Simulation summary

r2SCAN meta-GGA gives NbV<sub>4</sub>Sn in F-43m a bulk modulus of 170 GPa.

r2SCAN+rVV10 shifted to the HSE06 gap predicts that Cs<sub>3</sub>Nb<sub>2</sub>Cl<sub>9</sub> in P6<sub>3</sub>/mmc has a refractive index at 589 nm (across c) of 1.87 and a refractive index at 589 nm (along c) of 1.60.

r2SCAN+U predicts that CaCuMgF6 in C2/c has a quadrupole coupling size (Cu) of 161 MHz, a highest NQR line (Cu) of 80.7 MHz, a field gradient Vzz (Mg) of -0.62 ×10²¹ V/m², a field gradient's asymmetry (Mg) of 0.59, a quadrupole coupling size (Mg) of 3.01 MHz and a highest NQR line (Mg) of 0.851 MHz.

r2SCAN meta-GGA predicts that ZrCoAl<sub>5</sub> in P4/mmm has a states at the Fermi level of 0.29 per eV per atom.

r2SCAN meta-GGA predicts that TiAg<sub>4</sub>Zn<sub>5</sub> in P4/mmm has an interband ε2 (0.5 eV) of 93, an interband ε2 (0.75 eV) of 48, an interband ε2 (1 eV) of 37, an interband ε2 (1.25 eV) of 22, an interband ε2 (1.5 eV) of 16 and an interband ε2 (2 eV) of 17.

r2SCAN meta-GGA predicts that La<sub>7</sub>Sb in Fm-3m has a colour CIELAB (L*) of 88, a colour CIELAB (a*) of -4, a colour CIELAB (b*) of 7 and a colour CIELAB (C*) of 8.

r2SCAN meta-GGA gives HgSbF<sub>6</sub> in P4<sub>2</sub>/mcm a net magnetic moment of 0.0 μB per atom.

r2SCAN meta-GGA gives Y<sub>3</sub>Cu<sub>4</sub>Ge<sub>2</sub>Si<sub>2</sub> in Immm an elastic constant (C11) of 221 GPa, an elastic constant (C12) of 74.0 GPa, an elastic constant (C13) of 52.7 GPa, an elastic constant (C22) of 202 GPa, an elastic constant (C23) of 51.8 GPa and an elastic constant (C33) of 218 GPa.